AM05 run on Mg4Sc5Rh (P4/mmm) (remark: doubtful) finished: electronic density of states near the Fermi level (within about 0.2 eV) = 0.986 states/eV per atom
r²SCAN+D3(BJ) run on HgInAsSe (#160), Cd-for-In substitution, 1 in 7 finished: substitution energy E_sub = 1.06 eV
hybrid DFT (HSE06) run on ScMnFeB2 (#119), neutral N at an interstitial site, 25-atom cell finished: electronic density of states near the Fermi level (within about 0.4 eV) = 0.291 states/eV per atom, spin polarization around the Fermi energy = -0.40 %, net spin magnetic moment per cell = 19.58 μ_B, maximum local spin moment = 2.650 μ_B
DFT (PBEsol) run on MgSc2Pd3(101) surface (#123), 9.3 Å film finished: electronic density of states near the Fermi level (within about 0.2 eV) = 0.555 states/eV per atom
hybrid DFT (HSE06) run on Y3NiIn5 (P-62m), (10-10) surface, 6.4 Å film finished: E_vac − E_F = 3.77 eV
MS1 run on Hf3Ge2(101) surface (#127), 9.7 Å film finished: E_vac − E_F = 3.71 eV
DFT (r2SCAN) run on Sc3SnN2 (P63/mmc), C substituting for N, 1 in 12 finished: electronic density of states near the Fermi level (within about 0.4 eV) = 0.254 states/eV per atom
OFR2 run on MgTiPt6 (#123), neutral vacancy on the Mg sublattice, 32-atom cell finished: electronic density of states near the Fermi level (within about 0.4 eV) = 0.685 states/eV per atom
DFT (PBEsol) run on HgZnTe2 (#21) (remark: doubtful: it relaxed to a cell whose proportions differ from the given one's by over 8%) finished: calculated HOMO-LUMO gap = 0.136 eV
optB88-vdW run on La2RhSn4 (Amm2), (010) surface, 9.2 Å film (remark: doubtful: it includes the strain energy of another functional's geometry) finished: E_surf = 0.97 J/m²
mBEEF run on Zr4Sn4Fe2CoNi (P4) finished: net spin moment = 0.24 μ_B/atom
r²SCAN+D3(BJ)-ATM+SOC run on Pd5InGe (#123), Au-for-Pd substitution (12-fold site), 1 in 20 finished: electronic density of states near the Fermi level (within about 0.4 eV) = 0.277 states/eV per atom